First-principles data

formula, space group, case, functional, result
LaNiPtGa, #160, -, HSE06, D(E) averaged from about 0.2 eV below to about 0.2 eV above EF 0.485 states/eV per atom
BaMn2Sn2, #139, -, HISS, D(E) averaged from about 0.2 eV below to about 0.2 eV above EF 0.109 states/eV per atom; largest local spin magnetic moment μ_spin 4.650 μ_B
RuIn2, #70, -, PBEsol, D(E) averaged from about 0.2 eV below to about 0.2 eV above EF 0.128 states/eV per atom; G_Hill 54.23 GPa; VRH-averaged elastic modulus E 143.3 GPa; Poisson's ratio (Voigt–Reuss–Hill average) 0.321; longitudinal wave speed cL in a polycrystal 4.500 km s⁻¹; shear sound speed (polycrystalline) 2.308 km s⁻¹
Ga3AlN3P, #156, -, PBEsol, D(E) averaged from about 0.2 eV below to about 0.2 eV above EF 0.059 states/eV per atom; G_Hill 79.16 GPa; VRH-averaged elastic modulus E 201.2 GPa; single-crystal elastic constant C11 257.8 GPa; single-crystal elastic constant C12 92.40 GPa; single-crystal elastic constant C13 79.64 GPa
WTiC, #164, -, HSE06, D(E) averaged from about 0.2 eV below to about 0.2 eV above EF 0.494 states/eV per atom
YCuAu2, #139, -, LDA, D(E) averaged from about 0.2 eV below to about 0.2 eV above EF 0.493 states/eV per atom; average band velocity magnitude at EF 7.330 10⁵ m/s
RbReCl6, #148, +1% biaxial strain in the (10-10) plane, r2SCAN, D(E) averaged from about 0.2 eV below to about 0.2 eV above EF 0.532 states/eV per atom; spin polarization ratio near the Fermi energy 100 %; largest local spin magnetic moment μ_spin 1.414 μ_B; strain energy Es 0.409 meV per atom; mean in-plane stress (negative in compression) 0.231 GPa
Au2AgPd2Sn, P-4m2, on the lattice of Au2AgIn2Sn, HSE06, D(E) averaged from about 0.2 eV below to about 0.2 eV above EF 0.352 states/eV per atom
In2GaTe3, P-3m1, "+2% biaxial strain in the (0001) plane, other dimensions held", LDA, D(E) averaged from about 0.2 eV below to about 0.2 eV above EF 0.413 states/eV per atom
Ti4VPd3, #123, -, HISS, D(E) averaged from about 0.2 eV below to about 0.2 eV above EF 0.732 states/eV per atom
Ti2Pd2Cu2InAl, P-4m2, -, HSE06, D(E) averaged from about 0.2 eV below to about 0.2 eV above EF 0.359 states/eV per atom
ZrAgGa2, #123, "+3% biaxial strain in the (001) plane, other dimensions held", MS2, D(E) averaged from about 0.2 eV below to about 0.2 eV above EF 0.365 states/eV per atom; average band velocity magnitude at EF 6.308 10⁵ m/s
ZnSn5, #65, -, BEEF-vdW, D(E) averaged from about 0.2 eV below to about 0.2 eV above EF 0.559 states/eV per atom
ScCu5, #216, -, PBEsol, D(E) averaged from about 0.2 eV below to about 0.2 eV above EF 0.598 states/eV per atom; G_Hill 50.07 GPa; VRH-averaged elastic modulus E 134.2 GPa; single-crystal elastic constant C11 200.0 GPa; single-crystal elastic constant C12 109.6 GPa; single-crystal elastic constant C44 53.61 GPa
VCuAl2, #123, -, HISS, D(E) averaged from about 0.2 eV below to about 0.2 eV above EF 0.169 states/eV per atom; average band velocity magnitude at EF 6.785 10⁵ m/s; G_Hill 94.53 GPa; VRH-averaged elastic modulus E 233.2 GPa; single-crystal elastic constant C11 262.1 GPa; single-crystal elastic constant C12 83.32 GPa
Ta3In, #65, -, PBEsol, D(E) averaged from about 0.2 eV below to about 0.2 eV above EF 0.896 states/eV per atom; average band velocity magnitude at EF 4.218 10⁵ m/s; Drude plasma energy ħω_p averaged over directions 5.354 eV; ρ0λ averaged over transport directions 8.935 10⁻¹⁶ Ω m²; ΔE (vs. P4/mmm phase) 43.32 meV per atom
SrAg4, #139, -, TM, D(E) averaged from about 0.2 eV below to about 0.2 eV above EF 0.346 states/eV per atom
AgAl4, #166, -, rev-vdW-DF2, D(E) averaged from about 0.2 eV below to about 0.2 eV above EF 0.315 states/eV per atom
LaCu, #166, -, vdW-DF2, D(E) averaged from about 0.2 eV below to about 0.2 eV above EF 1.401 states/eV per atom
Zn3PtGa4, #123, -, r²SCAN+SOC, D(E) averaged from about 0.2 eV below to about 0.2 eV above EF 0.344 states/eV per atom
BaZnSi, #187, -, optB88-vdW, D(E) averaged from about 0.2 eV below to about 0.2 eV above EF 0.513 states/eV per atom; average band velocity magnitude at EF 1.937 10⁵ m/s
Y2Pt6B, Fm-3m, -, vdW-DF, D(E) averaged from about 0.2 eV below to about 0.2 eV above EF 0.634 states/eV per atom
Ti4Pt, #166, -, LDA, D(E) averaged from about 0.2 eV below to about 0.2 eV above EF 1.400 states/eV per atom
Ag2Ga2STe3, #156, on the lattice of In2Ga2STe3, rVV10, D(E) averaged from about 0.2 eV below to about 0.2 eV above EF 0.757 states/eV per atom